Computed values

With GGA-PBEsol, we obtain for Al3Fe4 (I4/mmm) a net moment of 1.07 μB per atom.

With EAM (force field), we obtain for CuMg2 (Fm-3m) an energy relative to the P-3m1 structure of 373.9 meV/atom.